[PET-OMAD-S (machine-learned potential)] HfTiN2(100) surface (P4/nmm, tetragonal), 4.7 Å thin film: surface energy = 3.0 J/m2
[LDA (VWN)] TiSi(010) surface (Cmmm, orthorhombic), 4.1 Å thin film (remark: doubtful: it includes the strain energy of another functional's geometry): surface energy = 1.4 J/m2
[SCAN] Sn2GeSeTe2(11-20) surface (P3m1, trigonal), 8.5 Å thin film (remark: doubtful: it includes the strain energy of another functional's geometry): surface energy = 0.2 J/m2
[LDA] tetragonal GeO2(100) surface, 6.6 Å thin film: surface energy = 1.4 J/m2
[PET-MAD-S 1.6 (machine-learned potential)] TaNbP2(010) surface (Imm2, orthorhombic), 6.7 Å thin film: surface energy = 2.8 J/m2
[r²SCAN+rVV10] Zr2InC MAX phase (P63/mmc), (11-20) surface, 5.0 Å film (remark: doubtful: it includes the strain energy of another functional's geometry): surface energy = 2.3 J/m2
[SevenNet-0 (machine-learned potential)] ScTaGa2As2(110) surface (F222, orthorhombic), 4.4 Å thin film: surface energy = 0.5 J/m2
[PBEsol] GeSi3C3Sn(010) surface (Cm, monoclinic), 6.9 Å thin film: surface energy = 1.8 J/m2